compound  space group  system  theory  remark  result  experiment
Fe2Co4MnNi  P4/mmm  1 + 1 superlattice  GGA-PBEsol  doubtful  density of states within about 0.4 eV of the Fermi level 1.044 states/eV per atom; spin polarisation near the Fermi level -26.57 %; largest spin moment on one atom 2.527 μB  -
yttrium scandium aluminum nitride (YScAlN₃)  P2/m, No. 10  (1,1) superlattice  GGA-PBEsol  -  density 4.937 g/cm³; mean distance to the nearest neighbour 2.185 Å; lattice constant a 5.541 Å; lattice constant b 3.175 Å; lattice constant c 7.756 Å; β of the conventional cell 90.37 °  -
SSeSn  -  2D sheet, 180°-twisted bilayer, Se-on-Se stacking  PBEsol+D3  -  calculated band gap 0.79 eV  -
C15 Fe₂Hf  -  -  LDA (VWN)  -  density of states within about 0.4 eV of the Fermi level 0.957 states/eV per atom; spin polarisation near the Fermi level -9.67 %; largest spin moment on one atom 1.741 μB  -
ZrS2  P-3m1  -  PBE+D3(BJ)  -  calculated band gap 0.65 eV  band gap 1.82 eV
palladium nickel germanide (PdNiGe₂)  Pmn2₁, No. 31  -  GGA-PBE  -  lattice constant a 3.552 Å; lattice constant b 5.625 Å; lattice constant c 6.093 Å; density 8.467 g/cm³; mean distance to the nearest neighbour 2.438 Å; mean distance from Ge to its 8 nearest neighbours 2.630 Å  -
ZrIn intermetallic  Pnma, No. 62  -  GGA-PBEsol  -  volume 22.6 Å³ per atom  -
AlGaP2  P-4m2  1 + 1 superlattice  GGA-PBEsol  -  bulk modulus 87 GPa  -
AlAsGaN  P3m1, No. 156  -  GGA-PBEsol  -  formation energy -0.26 eV per atom  -
Sb2SeTe2  -  sheet, two layers, turned 180°, Te over Se  PBE+D3(BJ)  -  calculated smallest direct gap 0.402 eV  -
ordered InSe₀.₅S₀.₅  -  2D sheet, untwisted bilayer, Se facing a hollow of the other layer  PBE+D3(BJ)  -  lattice constant a 3.952 Å; mean distance to the nearest neighbour 2.599 Å; height between the outermost atoms 13.47 Å; spacing of the two layers' centres 8.189 Å  -
Ga6As4BiSb  Pmn21  2 + 2 superlattice  GGA-PBE  -  volume 26.3 Å³ per atom  -